We ran r²SCAN+rVV10 on the reaction Si-O + H2S → Si-SH + H-O of one molecule with one Si-O bond in organosilicate glass (SiCOH) with two methyl groups to three Si (modelled as Si27C18O45H54) (at one 1.63 Å bond picked for a low transition state, with the attacked Si bonded to 3 O and 1 C, and the leaving O to 2 Si at an angle of 140° to the bond, before the molecule comes) (remark: the glass is a bond-switching model) and found that its net atomic charge on the attacked Si (Bader) is 3.15 e and its net Bader charge on the departing O is -1.65 e. We ran r²SCAN+rVV10 on the reaction Si-N + HF → Si-F + H-N of one molecule with one Si-N bond in a-SiCN:H with 21 at.% H (modeled as Si46N32C26H28) (at one 1.81 Å bond picked for a low transition state, with the attacked Si bonded to 2 N and 2 C, and the leaving N to 3 Si at angles of 95° and 130° to the bond, with the molecule beside it, before it reacts) (remark: the glass is a bond-switching model) and found that its net atomic charge on the attacked Si (Bader) is 2.90 e, its net Bader charge on the departing N is -2.25 e, its net atomic charge of the molecule's F from Bader analysis is -0.80 e and its transferred-H Bader charge is 0.67 e. We ran r²SCAN+rVV10 on the reaction Si-O + HF → Si-F + H-O of one molecule with one Si-O bond in borosilicate glass with four B to 15 Si (modelled as Si30B8O72) (at one 1.62 Å bond picked for a low transition state, with the attacked Si bonded to 4 O, and the leaving O to 2 Si at an angle of 130° to the bond, with the molecule beside it, before it reacts) (remark: the glass is a bond-switching model) and found that its net atomic charge on the attacked Si (Bader) is 3.26 e, its net Bader charge on the departing O is -1.64 e, its net atomic charge of the molecule's F from Bader analysis is -0.80 e and its transferred-H Bader charge is 0.75 e. When the reaction Si-CH3 + H2 → Si-H + CH4 of one molecule with one Si-CH3 bond in methyl-terminated OSG (SiCOH) with Me/Si = 1.0 (Si22C22O33H66 cell) (at one 1.86 Å bond picked for a low transition state, with the attacked Si bonded to 2 O and 2 C, and the leaving C to 3 H and 1 Si at angles of 110°, 111° and 112° to the bond, in the product) is calculated with r²SCAN+rVV10 (remark: the glass is a bond-switching model), the net atomic charge on the attacked Si (Bader) is 3.01 e and the partial charge (Bader) on the attacking H of the molecule is -0.68 e. When the reaction Si-CH3 + NH3 → Si-NH2 + CH4 of one molecule with one Si-CH3 bond in Si30C10O55H30 model of organosilicate glass (SiCOH) with a methyl-to-silicon ratio of 1:3 (at one 1.83 Å bond picked as typical, with the attacked Si bonded to 3 O and 1 C, and the leaving C to 3 H and 1 Si at angles of 108°, 112° and 113° to the bond, at the transition state) is calculated with r²SCAN+rVV10 (remark: the glass is a bond-switching model), the net atomic charge on the attacked Si (Bader) is 3.18 e, the net Bader charge on the departing C is -0.60 e, the net atomic charge of the molecule's N from Bader analysis is -1.49 e and the transferred-H Bader charge is 0.42 e. When the reaction Si-C + H2 → Si-H + H-C of one molecule with one Si-C bond in a-SiCN:H with 39 at.% H (modeled as Si36N22C28H54) (at one 1.92 Å bond picked for a low transition state, with the attacked Si bonded to 2 N and 2 C, and the leaving C to 1 H and 3 Si at angles of 93°, 102° and 146° to the bond, with the molecule beside it, before it reacts) is calculated with r²SCAN+rVV10 (remark: the glass is a bond-switching model), the net atomic charge on the attacked Si (Bader) is 2.87 e, the net Bader charge on the departing C is -2.12 e, the partial charge (Bader) on the attacking H of the molecule is -0.01 e and the transferred-H Bader charge is 0.01 e. We ran r²SCAN+rVV10 on the reaction Si-N + HF → Si-F + H-N of one molecule with one Si-N bond in amorphous phase of Si4O5N2 (at one 1.62 Å bond picked for a low transition state, with the attacked Si bonded to 3 N and 1 O, and the leaving N to 2 Si at an angle of 142° to the bond, with the molecule beside it, before it reacts) (remark: a learned potential made the glass) and found that its net atomic charge on the attacked Si (Bader) is 3.09 e, its net Bader charge on the departing N is -2.21 e, its net atomic charge of the molecule's F from Bader analysis is -0.80 e and its transferred-H Bader charge is 0.73 e. When the reaction Si-C + H2 → Si-H + H-C of one molecule with one Si-C bond in OSG (SiCOH) with a Si-CH2-Si to Si-O-Si ratio of 1:3 (Si32C16O48H32 cell) (at one 1.87 Å bond picked for a low product, with the attacked Si bonded to 2 O and 2 C, and the leaving C to 2 H and 2 Si at angles of 107°, 111° and 116° to the bond, before the molecule comes) is calculated with r²SCAN+rVV10 (remark: the glass is a bond-switching model), the net atomic charge on the attacked Si (Bader) is 3.03 e and the net Bader charge on the departing C is -1.46 e. When the reaction Si-O + NH3 → Si-NH2 + H-O of one molecule with one Si-O bond in amorphous SiOCN (hydrogen content 11 at.%, cell composition Si40O40N18C10H14) (at one 1.65 Å bond picked for a low transition state and for a low product, with the attacked Si bonded to 2 O and 2 N, and the leaving O to 2 Si at an angle of 134° to the bond, with the molecule beside it, before it reacts) is calculated with r²SCAN+rVV10 (remark: the glass is a bond-switching model), the net atomic charge on the attacked Si (Bader) is 3.18 e, the net Bader charge on the departing O is -1.63 e, the net atomic charge of the molecule's N from Bader analysis is -1.21 e and the transferred-H Bader charge is 0.41 e. When the reaction Si-O + HCl → Si-Cl + H-O of one molecule with one Si-O bond in phosphosilicate glass with one P to eight Si (modelled as Si32P4O74) (at one 1.63 Å bond picked as typical, with the attacked Si bonded to 4 O, and the leaving O to 2 Si at an angle of 156° to the bond, before the molecule comes) is calculated with r²SCAN+rVV10 (remark: the glass is a bond-switching model), the net atomic charge on the attacked Si (Bader) is 3.27 e and the net Bader charge on the departing O is -1.64 e. When the reaction Si-O + H2O → Si-OH + H-O of one molecule with one Si-O bond in borophosphosilicate glass with a 3:2:14 molar ratio of boron to phosphorus to silicon (model composition Si28B6P4O75) (at one 1.61 Å bond picked as typical, with the attacked Si bonded to 4 O, and the leaving O to 2 Si at an angle of 144° to the bond, with the molecule beside it, before it reacts) is calculated with r²SCAN+rVV10 (remark: the glass is a bond-switching model; other bonds change too), the net atomic charge on the attacked Si (Bader) is 3.27 e, the net Bader charge on the departing O is -1.63 e, the net atomic charge of the molecule's O from Bader analysis is -1.39 e and the transferred-H Bader charge is 0.67 e. When the reaction Si-Si + H2 → Si-H + H-Si of one molecule with one Si-Si bond in hydrogenated amorphous silicon carbide (SiC:H) with 42% H (modelled as Si40C44H60) (at one 2.41 Å bond picked as typical, with the attacked Si bonded to 3 C and 1 Si, and the leaving Si to 3 C and 1 Si at angles of 100°, 104° and 118° to the bond, in the product) is calculated with r²SCAN+rVV10 (remark: the glass is a bond-switching model), the net atomic charge on the attacked Si (Bader) is 2.70 e, the net Bader charge on the departing Si is 2.72 e, the partial charge (Bader) on the attacking H of the molecule is -0.69 e and the transferred-H Bader charge is -0.69 e. We ran r²SCAN+rVV10 on the reaction Si-Si + H2O → Si-OH + H-Si of one molecule with one Si-Si bond in hydrogenated amorphous silicon, with 10% H (modelled as H12Si108) (at one 2.34 Å bond picked as typical, with the attacked Si bonded to 4 Si, and the leaving Si to 4 Si at angles of 106°, 106° and 109° to the bond, before the molecule comes) (remark: a learned potential made the glass) and found that its net atomic charge on the attacked Si (Bader) is 0.03 e and its net Bader charge on the departing Si is 0.00 e. We ran r²SCAN+rVV10 on the reaction Si-N + HF → Si-F + H-N of one molecule with one Si-N bond in amorphous phase of Si3N4 (at one 1.66 Å bond picked for a low transition state, with the attacked Si bonded to 4 N, and the leaving N to 3 Si at angles of 113° and 121° to the bond, before the molecule comes) (remark: a learned potential made the glass) and found that its net atomic charge on the attacked Si (Bader) is 3.05 e and its net Bader charge on the departing N is -2.33 e. When the reaction Si-O + NH3 → Si-NH2 + H-O of one molecule with one Si-O bond in a-SiOₓ (x = 1.75, Si40O70 model) (at one 1.63 Å bond picked for a low transition state, with the attacked Si bonded to 4 O, and the leaving O to 2 Si at an angle of 137° to the bond, before the molecule comes) is calculated with r²SCAN+rVV10 (remark: the glass is a bond-switching model), the net atomic charge on the attacked Si (Bader) is 3.27 e and the net Bader charge on the departing O is -1.62 e. We ran r²SCAN+rVV10 on the reaction Si-O + NH3 → Si-NH2 + H-O of one molecule with one Si-O bond in amorphous phase of MgSiO3 (at one 1.61 Å bond picked as typical, with the attacked Si bonded to 4 O, and the leaving O to 1 Si and 3 Mg at angles of 82°, 99° and 113° to the bond, with the molecule beside it, before it reacts) (remark: a learned potential made the glass; other bonds change too) and found that its net atomic charge on the attacked Si (Bader) is 3.22 e, its net Bader charge on the departing O is -1.62 e, its net atomic charge of the molecule's N from Bader analysis is -1.31 e and its transferred-H Bader charge is 0.43 e. We ran r²SCAN+rVV10 on the reaction Si-O + H2 → Si-H + H-O of one molecule with one Si-O bond in amorphous phase of SiO2 (at one 1.63 Å bond picked as typical, with the attacked Si bonded to 4 O, and the leaving O to 2 Si at an angle of 142° to the bond, at the transition state) (remark: a learned potential made the glass) and found that its net atomic charge on the attacked Si (Bader) is 3.21 e, its net Bader charge on the departing O is -1.54 e, its partial charge (Bader) on the attacking H of the molecule is -0.62 e and its transferred-H Bader charge is 0.60 e. We ran r²SCAN+rVV10 on the reaction Si-O + HF → Si-F + H-O of one molecule with one Si-O bond in amorphous phase of Zn2SiO4 (at one 1.65 Å bond picked as typical, with the attacked Si bonded to 4 O, and the leaving O to 1 Si and 2 Zn at angles of 117° and 134° to the bond, before the molecule comes) (remark: a learned potential made the glass) and found that its net atomic charge on the attacked Si (Bader) is 3.22 e and its net Bader charge on the departing O is -1.47 e. We ran r²SCAN+rVV10 on the reaction Si-O + H2 → Si-H + H-O of one molecule with one Si-O bond in amorphous phase of Si2N2O (at one 1.6 Å bond picked as typical, with the attacked Si bonded to 3 O and 1 N, and the leaving O to 2 Si at an angle of 145° to the bond, with the molecule beside it, before it reacts) (remark: a learned potential made the glass) and found that its net atomic charge on the attacked Si (Bader) is 3.23 e, its net Bader charge on the departing O is -1.65 e, its partial charge (Bader) on the attacking H of the molecule is -0.02 e and its transferred-H Bader charge is 0.00 e. We ran r²SCAN+rVV10 on the reaction Si-OH + HF → Si-F + H2O of one molecule with one Si-OH bond in SiO2 glass with six Si atoms per OH group (represented by Si36O75H6) (at one 1.61 Å bond picked as typical, with the attacked Si bonded to 4 O, and the leaving O to 1 H and 1 Si at an angle of 124° to the bond, before the molecule comes) (remark: the glass is a bond-switching model) and found that its net atomic charge on the attacked Si (Bader) is 3.27 e and its net Bader charge on the departing O is -1.48 e. We ran r²SCAN+rVV10 on the reaction Si-F + H2O → Si-OH + HF of one molecule with one Si-F bond in Si36F8O68 model of FSG (SiOF) containing 7 atom % F (at one 1.58 Å bond picked for a low product, with the attacked Si bonded to 1 F and 3 O, and the leaving F to 1 Si, in the product) (remark: the glass is a bond-switching model) and found that its net atomic charge on the attacked Si (Bader) is 3.26 e and its net atomic charge of the molecule's O from Bader analysis is -1.46 e. When the reaction Si-H + H2O → Si-OH + H2 of one molecule with one Si-H bond in SiN:H (amorphous, H content 20 at.%, model Si44N62H26) (at one 1.47 Å bond picked as typical, with the attacked Si bonded to 1 H and 3 N, and the leaving H to 1 Si, with the molecule beside it, before it reacts) is calculated with r²SCAN+rVV10 (remark: the glass is a bond-switching model), the net atomic charge on the attacked Si (Bader) is 2.98 e, the net Bader charge on the departing H is -0.65 e, the net atomic charge of the molecule's O from Bader analysis is -1.30 e and the transferred-H Bader charge is 0.62 e.